First-principles data

Q: What does LAK on r²SCAN geometries give for an O atom (neighbours Zn at 1.91 Å (which has 4 O), In at 2.06 Å (5 O), In at 2.10 Å (5 O); 2.82 Å from the defect) at interstitial H (charge -1; as H on metal; nearest metals Zn at 1.6 Å, In at 2.0 Å, Ga at 2.9 Å, Ga at 3.1 Å and In at 3.3 Å) in amorphous InGaZnO4 of low density (5.24 g/cm³) (remark: such values missed their lab check; a learned potential made the glass; usually not the lowest form at this charge; the sign means little, as η is near 1)?
A: The ¹⁷O quadrupole coupling constant (C_Q) is 2.08 MHz and the EFG tensor asymmetry is 0.96.